We ran r²SCAN with spin–orbit coupling on rhombohedral MgPb₃Cl₈ (space group R3̄m) and found that its energy separation of the spin-split valence bands is 0.00 meV, its spin-splitting parameter α of the valence band is 0.00 eV Å, its conduction-band spin splitting is 0.00 meV and its linear spin-splitting coefficient of the conduction band is 0.00 eV Å.
When rhombohedral MgPb₃Br₈ (space group R3̄m) is calculated with r²SCAN with spin–orbit coupling, the energy separation of the spin-split valence bands is 0.00 meV, the spin-splitting parameter α of the valence band is 0.00 eV Å, the conduction-band spin splitting is 0.00 meV and the linear spin-splitting coefficient of the conduction band is 0.00 eV Å.
When orthorhombic Ac₂InS₅H (space group Cmc2₁) is calculated with r²SCAN with spin–orbit coupling, the energy separation of the spin-split valence bands is 2 meV, the spin-splitting parameter α of the valence band is 0.07 eV Å, the conduction-band spin splitting is 1 meV and the linear spin-splitting coefficient of the conduction band is 0.09 eV Å.
When orthorhombic CH₇NO (space group Pbca) is calculated with r²SCAN with spin–orbit coupling, the energy separation of the spin-split valence bands is 0.00 meV, the spin-splitting parameter α of the valence band is 0.00 eV Å, the conduction-band spin splitting is 0.00 meV and the linear spin-splitting coefficient of the conduction band is 0.00 eV Å.